Computed values

Formula  Space group  Method  Bulk modulus [GPa]
Ca2ZnNAs  P21/m  PET-OMAD-S+D3(BJ) (machine-learned potential)  68
Ba4Zn2PNAs2  Pm  PBEsol  40